Calculated properties

ωB97M-V/SMD//B3LYP-D4 with no outer waters predicts that [Cd(C2H5O7P2)(H2O)4]⁻ in aqueous solution (octahedral, singlet, ligand bound by 2 phosphoryl O, protonated at alcohol O and phosphoryl O; ligand, in any protonation state: 1-hydroxyethane-1,1-diphosphonate) has a minimum Wiberg bond index between Cd and the ligand's phosphoryl O of 0.11, a max WBI(Cd–O_phosphoryl) to the ligand of 0.14, a minimum cadmium–water Wiberg bond index of 0.10 and a greatest Cd–O_w Wiberg index among the water ligands of 0.11.
PBEsol gives polar Pca2₁ ZrO2 containing Na on 6.25% of cation sites together with compensating O-site vacancies on 4.69% of O sites (zero stress, single Zr30Na2O61 SQS, single domain, axis 1 ∥ long axis, axis 3 ∥ P (fluorite reference)) (remark: not checked against measurements) a stress-form piezoelectric constant (e33) of -0.72 C m⁻², a stress-form piezoelectric constant (e31) of -0.64 C m⁻², a stress-form piezoelectric constant (e32) of -1.41 C m⁻², a stress-form piezoelectric constant (e15) of 0.04 C m⁻² and a stress-form piezoelectric constant (e24) of 0.62 C m⁻².